Within r²SCAN on HSE06 geometries, Ge incorporated on the Si sublattice paired with a H interstitial in low quartz (O₂Si) (charge 0, spin 1/2, about C1 symmetry, nucleus: O with 2 Si at 1.61 to 1.62 Å, 3.25 Å from the atom with the most spin) (remark: this charge is never the stable one; in a test radical the isotropic part was over 25% off the all-electron value) is found to have an isotropic ¹⁷O hyperfine constant A_iso of -7.85 MHz and a uniaxial hyperfine constant b of the oxygen-17 nucleus (A∥ = a + 2b) of -1.52 MHz.
the gas-phase dissociative ionization e⁻ + GaMe2(nBu) → GaMe(nBu)⁺ + CH3 + 2 e⁻ was studied in B2GP-PLYP-D3(BJ)//ωB97X-D3(BJ) (remark: not checked against measurements), where its thermodynamic threshold (T = 0 K) equals 8.71 eV.
The 24 Ga atoms in a-InGaZnO₄ at a low density of 5.24 g/cm³ (defect-free, quenched sample 6) was studied in r²SCAN (remark: not checked against measurements; a learned potential made the glass), where its mean initial-state ΔEB(Ga 1s) for the 21 sites with Ga–O coordination number 4 (zero at the mean of all Ga sites) equals 0.00 eV and its mean initial-state ΔEB(Ga 1s) for the 3 sites with Ga–O coordination number 5 (zero at the mean of all Ga sites) equals -0.01 eV.
Within ωB97M-V//ωB97X-D3(BJ), the gas-phase dissociative electron attachment e⁻ + HfCp(NH2)3 → Hf(NH2)3⁻ + Cp (remark: not checked against measurements) is found to have a thermodynamic threshold (T = 0 K) of 4.20 eV.